First-principles data

rev-vdW-DF2//r²SCAN+rVV10 predicts that Ge(111):H (one H atop each top-layer Ge atom) at an added H coverage of 4.8 per nm² (1.25 nm² supercell) (remark: a rebuilt layer, which a real surface needn't reach; r2SCAN+rVV10 missed its lab check on level shifts) has a surface-modification-induced change in vacuum level relative to the electrostatic potential at the slab center of 0.04 eV.
r²SCAN+rVV10 gives initially clean Si(111)-(2×2) adatom–rest-atom surface after adsorption of 15.6 Cl atoms per nm² (1.53 nm² supercell) (remark: a rebuilt layer, which a real surface needn't reach; this method missed its lab check on level shifts) a surface-modification-induced change in vacuum level relative to the electrostatic potential at the slab center of 1.01 eV.